Simulation summary

[r2SCAN meta-GGA] LaPtGe [I4₁md], structure optimized with r2SCAN: ballistic-limit conductance per cross-sectional area, current crossing the (001) plane = 0.257 ×10¹⁵ S/m², ballistic-limit conductance per cross-sectional area, current crossing the (100) plane = 0.330 ×10¹⁵ S/m², ballistic-limit conductance per cross-sectional area, current crossing the (110) plane = 0.376 ×10¹⁵ S/m², ballistic-limit conductance per cross-sectional area, current crossing the (101) plane = 0.332 ×10¹⁵ S/m², ballistic-limit conductance per cross-sectional area, current crossing the (111) plane = 0.374 ×10¹⁵ S/m²
[r2SCAN+rVV10] antipolar o-Hf₀.₅Zr₀.₅O₂ (Pbca) with 6.25% Dy cation substitution compensated by 1.56% vacancies on the O sublattice, σ = 0, single SQS configuration, Hf₁₅Zr₁₅Dy₂O₆₃: V per cation = 33.66 Å^3